{"formula": "rutile TiO2 with 2 Al for Ti and 1 O vacancy in 8 formula units", "case": "lowest arrangement found, (110) film strained 50% of the way to the lattice of RuO2, space group Cm", "xc": "DFT (LDA)", "remark": "not checked against measurements; the film keeps a shear from its dopants' order", "strain imposed on the film's plane through the basal lattice constant (positive if tensile) [%]": -0.82, "strain imposed on the film's plane through lattice constant c (positive if tensile) [%]": 2.57}
{"formula": "rutile TiO2 with 2 Y for Ti and 1 O vacancy in 8 formula units", "case": "lowest arrangement found, (101) film clamped to the lattice of RuO2, space group P1", "xc": "DFT (LDA)", "remark": "not checked against measurements; the rutile cell is partly reconstructed; the film keeps a shear from its dopants' order", "strain imposed on the film's plane through the basal lattice constant (positive if tensile) [%]": -5.65, "strain imposed on the film's plane through lattice constant c (positive if tensile) [%]": -0.73}
{"formula": "rutile TiO₂ supercell (8 formula units) containing 1 oxygen vacancy and 1 Mg substituting for Ti", "case": "most energetically favorable configuration examined, (110) film epitaxially constrained to the RuO₂ lattice, symmetry P1", "xc": "DFT (LDA)", "remark": "not checked against measurements; for one orientation of the dopants; the film keeps a shear from its dopants' order", "strain imposed on the film's plane through the basal lattice constant (positive if tensile) [%]": -2.95, "strain imposed on the film's plane through lattice constant c (positive if tensile) [%]": 4.24}